crystal; symmetry; system; method; remark; result
rhombohedral ZnInGaO4; R3m; P-for-O substitution, ordered structure, O site coordinated by 3 Ga and 1 Zn, +1 charge state, P relaxed off-center, electron-phonon scattering neglected, defect concentration 1×10²⁰ cm⁻³, directionally averaged; r2SCAN + T-matrix and Boltzmann transport; "this method missed its lab check on dopants that give free carriers; the defect's scattering is probably a little low; the real, disordered material conducts heat much less well; probably a little high, from the phonon mesh"; "relative decrease in lattice thermal conductivity κL at 300 K 24 %; excess thermal resistivity at 300 K 13 m K/kW"
surface reaction H2O(ads) + Cl(ads) → HCl(ads) + OH(ads) on Si-terminated C49 TiSi2(021) (a < c < b setting); -; -; r2SCAN+rVV10//rev-vdW-DF2; not checked against measurements; ΔrE for separately adsorbed species 0.33 eV
the aqueous equilibrium [Ru(H2O)6]³⁺ + CH2N5⁻ ⇌ [Ru(CH3N5)(OH)(H2O)4]²⁺ + H2O; -; ligand, in any protonation state: 5-aminotetrazolate; PBE0-D3(BJ)/SMD//B3LYP-D4 with no outer waters; "the same calculation in ωB97M-V/SMD missed its lab check; the method's mean absolute error on like measurements is 8.8 log units"; log₁₀ K_bind (25 °C) 25.0
thermal ALD of iridium on Ir(111) by successive exposures to Ir(N,N'-dimethylacetamidinate)(CO)2, O2 and NH3; -; doses: 10 Pa for 2 s then 100 Pa for 10 s then 100 Pa for 10 s, with 5 s purges, Me-amd: N,N'-dimethylacetamidinate; a mean-field microkinetic model on rev-vdW-DF2 (worse than guessing on published processes); "this model missed its lab check; the model has no sink for the precursor's carbon, so any that stays limits growth; by-products leave only because the model's crowding weakens their binding; unlimited, CVD-like growth from an endless supply of gas, with solid C favoured; the outcome rests on a by-product's vapour pressure, which is very unsure"; net Ir atom uptake per ALD cycle at 400 °C 180 atoms/nm²
the reaction SiBr2Cl2* → SiBr2Cl* + Cl* on Mo/Si-terminated tetragonal MoSi2(110); -; -; r2SCAN+rVV10//rev-vdW-DF2; not checked against measurements; ΔrE for separately adsorbed species -0.57 eV
gas-phase reaction Cr(vtms)(CO)5 → Cr(CO)5 + SiMe3(vinyl); -; vtms: vinyltrimethylsilane; a collision-limit estimate on r2SCAN-D4//PBE0-D3(BJ); not checked against measurements; "common logarithm of an upper bound on the high-pressure-limit rate constant in s⁻¹ at 200 °C 6.6; common logarithm of an upper bound on the high-pressure-limit rate constant in s⁻¹ at 300 °C 8.9; common logarithm of an upper bound on the high-pressure-limit rate constant in s⁻¹ at 400 °C 10.5"
SiH2 on H-terminated Si0.5Ge0.5(100)-(2×1), with one H per dimer atom; -; coverage 0.82 per nm², reacted: its Si on 1 Ge and 1 Si, inserted into a surface bond, and in the surface 1 Ge-Si bond opened; r2SCAN+rVV10; "not checked against measurements; one random arrangement of the alloy"; energy change on reactive adsorption of the gas-phase molecule (negative if exothermic) -3.27 eV
anatase TiO2 with 2 Sc for Ti and 1 Mo for Ti in 8 formula units; -; lowest arrangement found, stress-free, space group Cm, the ideal anatase cell's axes a ≤ b; PBEsol; the same calculation in PBEsol on the r2SCAN+rVV10 structure missed its lab check; "clamped-ion permittivity ε∞,a 6.27; b-axis optical permittivity 6.12; electronic (ion-clamped) permittivity along c 5.78"
Si; -; substitutional Ag, total magnetization (μB): 1 for q = 0, 2 for q = -1; HISS; "the spin is unsure; such values missed their lab check"; "Franck–Condon relaxation energy in charge state 0 after a vertical transition from charge state -1 0.11 eV; SHR in charge state 0, from the geometry of charge state -1 5.8; effective harmonic phonon energy of the q = 0 potential energy curve in the 0/-1 configuration coordinate diagram 19 meV; Franck–Condon relaxation energy in charge state -1 after a vertical transition from charge state 0 0.13 eV; SHR in charge state -1, from the geometry of charge state 0 6.2; effective harmonic phonon energy of the q = -1 potential energy curve in the 0/-1 configuration coordinate diagram 22 meV"
gas-phase ion-pair formation e⁻ + TaCl4(acac) → TaCl4⁺ + acac⁻ + e⁻; -; acac: acetylacetonato; r2SCAN-D4//ωB97X-D3(BJ); not checked against measurements; thermodynamic threshold (T = 0 K) 8.71 eV
gaseous TiCl4(AsH3)⁻; -; doublet, anion of: (arsine)tetrachlorotitanium; ωB97X-D3(BJ); -; "Ti partial atomic charge (Hirshfeld) 0.20 e; minimum Hirshfeld charge on a single Cl atom -0.34 e; max. Hirshfeld charge on one Cl atom -0.31 e; Hirshfeld charge on the arsine ligand 0.07 e; Hirshfeld spin density on Ti 0.89; per-atom Cl Hirshfeld spin population 0.03"
dissociation of OsOF3 into OsF3 and O in the gas phase; -; -; ωB97M-V//ωB97X-D3(BJ); not checked against measurements; bond dissociation energy at 0 K 5.11 eV